InAg5Au4, (100)-oriented film, approximately 7 Å thick, indexed in the ordered unit cell, with Pt on the outermost Ag sites by vdW-DF-C09 → calculated band-gap energy 0.00 eV
AlAu2Ca(100) slab (Pnma), thickness t = 11.2 Å by r²SCAN → calculated band-gap energy 0.00 eV
UKF6 (R-3) by HISS → calculated band-gap energy 6.15 eV
Ba2SrNSb (P4/mmm) by r²SCAN → calculated band-gap energy 0.00 eV